{"compound": "hydroxylated wurtzite ZnO(0001), with 5.6 bridging OH per nm²", "system": "surface O atom (bonded to Zn, and to C of the adsorbate; accepting an H bond from O; 0.6 Å above the adsorbate-free surface's top heavy atom) beside intact adsorbed hexafluoroacetylacetone (enol), coverage 0.92 per nm²", "method": "r2SCAN+rVV10", "remark": "the slab has an unscreened polarization field; a bond of the surface opens", "bond length O-Zn [Å]": 1.96, "bond length O-C (to the adsorbate) [Å]": 1.35, "hydrogen-bond length from H to its acceptor (accepted from O) [Å]": 1.69}